Simulation summary

compound  space group  case  method  remark  result
surface reaction SiH2I2_ad → SiH2I_ad + I_ad on Si-terminated MoSi2(112) (tetragonal phase) in the presence of 19.4 coadsorbed Mo per nm²  -  1.24 nm² cell  r2SCAN+rVV10//rev-vdW-DF2  the same calculation in rev-vdW-DF2 missed its lab check on clean surfaces' barriers; the path may rise further; only an estimate, as no saddle converged; a reactant or product has no intact minimum; further bonds break past the saddle  transition-state energy relative to the gas-phase reactant -1.65 eV
amorphous indium gallium zinc oxide with an atomic ratio of In:Ga:Zn = 1:3:2  -  13 non-hydroxyl O atoms (those within 4 Å of the defect) at interstitial H (charge +1; as a hydroxyl; nearest metals Ga at 2.3 Å, Zn at 2.4 Å, Zn at 2.4 Å, Ga at 2.7 Å and Zn at 2.7 Å)  r²SCAN  not checked against measurements; a learned potential made the glass; without the cell's charged background, about 0.2 eV higher per unit of positive charge  initial-state ⟨E_B(defect) − E_B(no defect)⟩ for the O 1s level of the same atoms 0.05 eV
4H-silicon carbide  P63mc  nearest-neighbor Si_C–F_C pair, 4H polytype, charge 0, spin 1/2, on the quasi-cubic site of C and the quasi-cubic site of C, about C1 symmetry, nucleus: Si with 2 C at 1.88 to 1.91 Å and 2 Si at 2.21 to 2.45 Å, 3.21 Å from the atom with the most spin  DD-PBE0 on HSE06 geometries  the isotropic part lacks core polarization  ²⁹Si a_iso -65.3 MHz; anisotropic ²⁹Si hyperfine constant b (A∥ = a + 2b) -3.59 MHz
amorphous indium gallium zinc oxide with an atomic ratio of In:Ga:Zn = 1:3:6  -  O atom (bonded to 1 In and 2 Ga at 1.84 to 2.11 Å), defect-free, quenched sample 8  r2SCAN with semicore states  such values missed their lab check; a learned potential made the glass  NQCC C_Q for ¹⁷O 4.81 MHz
P42/nmc ZrO2 containing 3.12 cation% Mg, compensating O vacancies on 1.56% and further uncompensated O vacancies on 3.12% of the O sites  -  stress-free, one quasi-random Zr31MgO61 cell  PBEsol  the same calculation in r2SCAN+rVV10 missed its lab check  ε_r^S (static, mean) 51.8; lowest eigenvalue of the clamped static dielectric tensor 21.6; intermediate principal static dielectric constant at constant strain 62.3; maximum principal static dielectric constant, strain-clamped 71.5
Al-doped ferroelectric ZrO2 (Pca21, 6.25% cation substitution, 1.56% of O sites vacant for charge compensation) with dopants filling adjacent (001) cation planes one after another  -  stress-free, Zr30Al2O63 cell, single domain, axis 1 the long one and 3 along the polarization as counted from fluorite  r2SCAN+rVV10  not checked against measurements  piezoelectric coefficient e33 -1.57 C/m²; piezoelectric coefficient e31 -1.89 C/m²; piezoelectric coefficient e32 -1.74 C/m²; piezoelectric coefficient e15 -0.29 C/m²; piezoelectric coefficient e24 0.68 C/m²
rutile tin dioxide  P42/mnm  nearest-neighbor Sb_Sn–N_O pair, charge +1, spin 1/2, about Cs symmetry, nucleus: N with 1 Sb at 2.07 Å and 2 Sn at 2.14 Å, part of the defect and with the most spin  DD-PBE0 on HSE06 geometries  -  a_iso(¹⁴N) 31.4 MHz; dipolar hyperfine coupling T of ¹⁴N (A∥ = A_iso + 2T) 41.6 MHz; e²Qq/h (¹⁴N) 4.00 MHz; integrated spin magnetization in the atom's Voronoi volume 0.932 electrons
the reaction SiBrCl* → SiCl* + Br* on Si-terminated Mo5Si3(110)  -  -  harmonic transition-state theory on optB88-vdW//rev-vdW-DF2  the same calculation in rev-vdW-DF2 missed its lab check on barriers  log10(k_f/s⁻¹) at 200 °C 6.4; log10(k_f/s⁻¹) at 300 °C 7.5; log10(k_f/s⁻¹) at 400 °C 8.2; log10 of the reverse rate constant in s⁻¹ at 300 °C, per site at unit coverages 3.7
dissociation of adsorbed HF into adsorbed F and H on Si-terminated TaSi2(10-12) precovered with 19.6 F per nm²  -  1.53 nm² cell  rev-vdW-DF2  this method missed its lab check on clean surfaces' barriers; the layer has a lower arrangement that the search missed; the surface itself rearranges; counts from the reactant's rearranged layer; the top may be too high, as its layer is in a higher form than the reactant's; may include a further rebuilding of the surface; a lower path, on which other bonds change too, may exist; it binds differently on the clean surface  transition-state destabilisation relative to the clean surface, both energies referenced to the gas (positive = less stable) 1.64 eV
In-Zn-O in the amorphous phase (In:Zn at. ratio 1:3)  -  In atom (bonded to 5 O; 2.58 Å from the defect) at an O vacancy (charge +2; the missing O was bonded to 2 In and 2 Zn; nearest metals Zn at 2.3 Å, Zn at 2.4 Å, In at 2.5 Å, In at 2.6 Å and Zn at 2.9 Å)  r²SCAN  not checked against measurements; a learned potential made the glass; without the cell's charged background, about 0.2 eV higher per unit of positive charge; with the core hole its sign may differ  initial-state indium 1s core-electron binding energy minus its mean value in the film without defects 0.17 eV; initial-state In 1s core-level shift (CLS) from the same atom's binding energy in the pristine structure 0.27 eV
HCOOH* → CHOH* + O* on Ir(211) precovered with 1.8 CH2CHCH2/nm²  -  1.09 nm² cell  harmonic transition-state theory on RPBE//rev-vdW-DF2  -  log10(k_f/s⁻¹) at 200 °C 4.0; log10(k_f/s⁻¹) at 300 °C 5.5; log10(k_f/s⁻¹) at 400 °C 6.5; log10 of the reverse rate constant in s⁻¹ at 300 °C, per site at unit coverages 0.5
amorphous In-Ga-Zn oxide (In:Ga:Zn = 1:4:1)  -  O atom (bonded to 2 Ga and 1 Zn; 3.08 Å from the defect) at an O vacancy with one H 2.5 Å away (charge +1; as H on metal; the missing O was bonded to 3 Ga; the metals nearest to the vacant site are Ga at 1.8 Å, Ga at 2.2 Å, Ga at 2.3 Å, Zn at 2.8 Å and Ga at 3.1 Å)  LAK on r2SCAN geometries  such values missed their lab check; a learned potential made the glass  NQCC C_Q for ¹⁷O 4.31 MHz